Calculations on a two-dimensional crystal of Mo2VTaO11 (space group R3m) (1 ML) with r2SCAN+D3(BJ) (remark: doubtful) yield an electron affinity of 7.4 eV.

With PBEsol+SOC, we obtain for FeIn7Se8 (space group P3m1) (two solute atoms near each other) a net spin moment of the cell of 7.992 μB, a largest spin moment on one atom of 3.266 μB and a largest orbital moment on one atom, in size of 0.145 μB.

Calculations on a neutral Te vacancy (next to 1 Mo and 2 V) in VMo3S4Te4 (space group Imm2) (24-atom simulation cell) with r2SCAN+rVV10 yield a density of states within about 0.4 eV of the Fermi level of 0.286 states/eV per atom, a spin polarisation near the Fermi level of 8.72 %, a net spin moment of the cell of 1.771 μB and a largest spin moment on one atom of 0.704 μB.

Calculations on Cs2Cd2OSe2 (space group C2/m) with hybrid DFT (HSE06) yield a lattice constant a of 13.43 Å, a lattice constant b of 4.390 Å, a lattice constant c of 8.348 Å, a density of 5.247 g/cm³, a mean distance to the nearest neighbour of 2.575 Å and a β of the conventional cell of 121.3 °.

With hybrid DFT (HSE06), we obtain for Co7Fe5 (space group P3m1) a largest spin moment on one atom of 3.049 μB.

With DFT-PBEsol, we obtain for Ba3SiGe2O9 (space group R-3m) a mean electron mass of 0.33 m_e.

With DFT (r2SCAN), we obtain for Zr4Al (space group I4/m) a calculated band gap of 0.0 eV.

Calculations on Mg2Cd5HgS8 (space group Fmm2) with r2SCAN50 yield a calculated band gap of 4.7 eV.

With DFT (r2SCAN), we obtain for GeSiO4 (space group Pc) a calculated band gap of 5.1 eV.

Calculations on Ir2Fe (space group C2/m) with MACE-MPA-0 (machine-learned potential) (remark: not the ground state; without LO-TO splitting) yield a top optical phonon of 220 cm-1.

Calculations on a (010) slab of Hg4BeTe5 (space group Cm) (film thickness 6.7 Å) with DFT (r2SCAN) yield a surface energy of 0.2 J/m2.

Calculations on an As atom occupying a Se lattice site in chalcopyrite InAgSe2 (space group I-42d) (on 1 of 20 sublattice sites) with hybrid DFT (HSE06) yield a largest spin moment on one atom of 0.262 μB.

Calculations on a (110) slab of Al4Ni5Sc (space group P4/mmm) (film thickness 8.2 Å) with SG4 (remark: doubtful: it includes the strain energy of another functional's geometry) yield a surface energy of 1.7 J/m2.

Calculations on a (100) slab of Pt2CoFe (space group I4/mmm) (film thickness 3.8 Å) with DFT-PBEsol yield a net moment of 1.5 μB/atom.

With rev-vdW-DF2, we obtain for a (001) slab of Ni4Co4Fe (space group I4/mmm) (film thickness 6.9 Å) a net moment of 1.4 μB/atom.

Calculations on an Ag atom occupying a Bi lattice site in BiZnTi6 (space group P-6m2) (on 1 of 6 sublattice sites) with DFT-PBEsol (remark: doubtful: the average over energy may be far from the value at the Fermi level itself, and can even change the other way) yield a density of states within about 0.4 eV of the Fermi level of 1.201 states/eV per atom.

Calculations on a S atom occupying a Se lattice site (6-fold site) in As8Se3 (space group R-3m) (on 1 of 12 sublattice sites) with MS-B86bl (remark: doubtful: it includes the strain energy of another functional's geometry) yield a substitution energy of 0.1 eV.

With DFT (r2SCAN), we obtain for a C atom occupying a N lattice site in willemite-II Si3N4 (on 1 of 16 sublattice sites) a net spin moment of the cell of 0.999 μB and a largest spin moment on one atom of 0.386 μB.

Calculations on a (100) slab of Sn2Zn2La3 (space group Immm) (film thickness 8.9 Å) with WC yield a density of states within about 0.2 eV of the Fermi level of 1.184 states/eV per atom.

With DFT (r2SCAN), we obtain for a Ni atom occupying a Pt lattice site in CuPt2Y (space group P4/mmm) (on 1 of 16 sublattice sites) a density of states within about 0.4 eV of the Fermi level of 0.170 states/eV per atom.

Calculations on a thin (100)-oriented layer of CuHfSi2 (approximately 7 Å thick, with Ag on the outermost Cu sites) with DFT (LDA) yield a density of states within about 0.2 eV of the Fermi level of 0.558 states/eV per atom.

Calculations on TaFePb2O6 (space group I4/m) with DFT-PBEsol (remark: not the ground state; doubtful: the gap is so narrow that the bands may be inverted) yield a hole mass (harmonic mean over directions) of 0.786 m_e.

Calculations on a (001) slab of Ca2PN3 (space group Cmce) (film thickness 5.6 Å) with GW (G0W0 from r2SCAN) yield a calculated smallest direct gap of 3.854 eV.

Calculations on SnPb2MgTe4 (space group P2/m) with DFT (r2SCAN) yield a calculated widest gap near the Fermi level of 0.313 eV and a calculated gap between filled and empty levels of 0.313 eV.